Crystal  Space group  Case  Method  Remark  Result
YGeO3  P-1  -  r²SCAN  -  volume 14.0 Å³ per atom
monoclinic KSiC11NF6  Pm, #6  -  r2SCAN+rVV10  -  magnetic moment 0.00 μB per atom
BiVO3  Cc  -  r2SCAN+U  not an altermagnet  spin polarisation of a current along its best direction 0.00 %; largest altermagnetic splitting 0.00 eV; mean altermagnetic splitting 0.000 eV
triclinic Fe7O8  P-1, #2  -  r2SCAN+U  not an altermagnet  spin polarisation of a current along its best direction 0.00 %; largest altermagnetic splitting 0.00 eV; mean altermagnetic splitting 0.000 eV
Sr2Ge2Si  P42/mcm  -  PET-MAD, harmonic, on a structure that the potential relaxed and DFT didn't  -  lowest optical phonon at Γ (negative if imaginary) by a learned potential 53 cm⁻¹; highest phonon at Γ without the LO shift by a learned potential 405 cm⁻¹; lowest phonon among the waves that double the cell (negative if imaginary) by a learned potential 28 cm⁻¹; most imaginary phonon (negative, or 0 if there is none) by a learned potential 0 cm⁻¹; top of the phonon spectrum by a learned potential 406 cm⁻¹; mean phonon frequency by a learned potential 146 cm⁻¹
triclinic Y2TaTe5  P-1, #2  -  r2SCAN+rVV10  -  magnetic moment 0.00 μB per atom
rhombohedral Fe8Si  R-3, #148  -  r²SCAN  -  magnetic moment 2.25 μB per atom
SrW5Ge3  C2/c  -  r²SCAN  -  density 11.35 g/cm³; energy above competing phases 86 meV/atom; cohesive energy 6.02 eV/atom; states at Fermi level 0.30 per eV per atom
trigonal Be3SiB2  P31, #144  compare: mixture  BEEF-vdW  -  formation energy in BEEF-vdW -0.027 eV per atom; spread of the formation energy over BEEF-vdW's ensemble 0.079 eV per atom; spread of the energy above the mixture of its competing phases 29 meV per atom; share of the ensemble in which it lies below the mixture of its competing phases 25 %
orthorhombic BaVC  Pmm2, #25  -  r²SCAN  -  formation energy -0.34 eV per atom
tetragonal ZnIn2SiN4  I-4, #82  -  r²SCAN  -  calculated least direct gap 1.36 eV
tetragonal Hf2Nb3S2  I4/mmm, #139  -  r²SCAN  -  density 9.10 g/cm³; energy above competing phases 65 meV/atom; cohesive energy 6.32 eV/atom; states at Fermi level 0.66 per eV per atom
rhombohedral TlTe2  R-3m, #166  -  r²SCAN  -  volume 36.2 Å³ per atom
cubic Zr3Mn3N  Fd-3m, #227  -  r²SCAN  -  formation energy -0.69 eV per atom
RbLuGeTeO7  Ima2  -  GGA-PBEsol  -  magnetic moment 0.00 μB per atom
Zr4V3CrAs4  Pmmm  (111) surface  r²SCAN  -  surface energy 1.53 J/m²
Sc6Zr2S9  P-31m  -  HSE  -  calculated band gap 0.00 eV
tetragonal Sc3Sn4B  I-4m2, #119  -  r²SCAN  -  volume 22.9 Å³ per atom
orthorhombic CoAgAs  Pnma, #62  -  r2SCAN+rVV10  -  density 9.04 g/cm³; energy above competing phases 213 meV/atom; cohesive energy 3.68 eV/atom; states at Fermi level 0.34 per eV per atom
monoclinic Hf2Se5  P21/m, #11  -  r²SCAN  -  density 6.97 g/cm³; energy above competing phases 3 meV/atom; cohesive energy 4.95 eV/atom
tetragonal SrCuF4  I4/mcm, #140  double counting: following, bands: r2scan, kelvin: 600  r2SCAN+DMFT at 600 K, paramagnetic  -  paramagnet's largest lasting local moment along one axis by DMFT 0.94 μB; largest instantaneous local moment along one axis by DMFT 0.97 μB
tetragonal KSr5Ti4TaVN12  P4mm, #99  -  r²SCAN  -  bulk modulus 124 GPa
Gd2Mg2O5  R-3m  -  r²SCAN  -  largest atomic moment 6.80 μB; magnetisation 0.00 T; lead of parallel spins over the best other order -5 meV per magnetic atom
NaAgFe2S4  Pc  -  r²SCAN  -  largest atomic moment 3.43 μB; lead of parallel spins over the best other order -513 meV per magnetic atom
monoclinic AlMoO3  P21/m, #11  -  r2SCAN+U  -  volume 11.9 Å³ per atom
Pd2PtCuHg2  P4mm  -  r²SCAN  -  magnetic moment 0.00 μB per atom
tetragonal CoBe3O  P-4m2, #115  -  GGA-PBEsol  -  volume 7.8 Å³ per atom
hexagonal Y6MnTe2  P-62m, #189  -  r²SCAN  -  formation energy -0.71 eV per atom
hexagonal Mn3Pd  P63/mmc, #194  -  r²SCAN  -  density 7.70 g/cm³; energy above competing phases 22 meV/atom; cohesive energy 3.70 eV/atom; states at Fermi level 0.53 per eV per atom
triclinic W3Se2S14  P1, #1  -  r2SCAN+D4  -  density 4.35 g/cm³; energy above competing phases 62 meV/atom
tetragonal AlTi3N5  I-4m2, #119  -  r²SCAN  -  density 4.26 g/cm³; energy above competing phases 191 meV/atom; cohesive energy 6.12 eV/atom; states at Fermi level 0.19 per eV per atom
Sn4Ge  Imma  (112) surface  r²SCAN  -  surface energy 0.72 J/m²